DFT results

Within r2SCAN+D3(BJ), a two-dimensional structure of In2Te3 is found to have a WF of 5.51 eV.
NiPt2Si2V [Pmc21] was studied in SevenNet-0 (machine-learned potential), where its volume equals 13.8 Å3/atom.